Computed values

formula; space group; system; method; result
Re2AuGa; P4/mmm; -; PET-OMat-S (machine-learned potential); lowest optical phonon frequency at Γ (imaginary shown as negative) 117.6 cm-1
ScAlN2; P4/mmm, no. 123; -; PBE0; calculated minimum direct band gap 2.551 eV
Al2AsSb; P4/mmm; at 1 GPa; DFT-r2SCAN; calculated band gap 0.0 eV
Hf3ZrNb2N6; P-3m1, no. 164; -; WC; formation energy -1.9 eV/atom
HfTa2C3; Immm; -1% biaxial strain in the (001) plane; PW91; average volume per atom 11 Å³ per atom
Bi4PO4I; C2/m, no. 12; under biaxial strain of +1% in the (010) plane; DFT-PBEsol; "distance from bismuth to the furthest atom in its first coordination sphere 2.427 angstrom; lattice strain Δd/d0 of the (010) planes -0.615 %"
YSc3AlN5; R3m, no. 160; -; DFT-r2SCAN; electron effective mass 0.28 m₀
Ge2SeTe; -; sheet, +1% biaxial strain in its plane; r²SCAN+rVV10; valence band maximum below the vacuum level 4.5 eV
Mg5MnSe2Te4; Cm, no. 8; -; MACE-MPA-0 (machine-learned potential); lowest optical phonon frequency at Γ (imaginary shown as negative) 40.18 cm-1
ZrHfInC; P-6m2; -; DFT-r2SCAN; "calculated density 9.160 g cm⁻³; mean NN distance 2.496 angstrom; lattice parameter a 3.336 angstrom; c 14.92 angstrom; mean distance d_avg of the 3 nearest atoms from the Hf site 2.259 angstrom"
hcp In; P6_3/mmc, no. 194; -; DFT-PBEsol; lowest optical phonon frequency at Γ (imaginary shown as negative) 34.57 cm-1
NbZr2SnO8; Amm2, no. 38; -; DFT-PBEsol; "calculated density 6.389 g cm⁻³; mean NN distance 2.046 angstrom; lattice parameter a 3.582 angstrom; unit-cell parameter b 7.232 angstrom; c 10.47 angstrom; mean distance d_avg of the 4 nearest atoms from the Nb site 1.974 angstrom"